DFT results

Compound, Symmetry, Case, Theory, Formation energy [eV atom⁻¹]
MgMn2Ni3As3, Imm2, -, r2SCAN, -0.4
V3Cr3BP2, No. 189, non-spin-polarized, r2SCAN, -0.6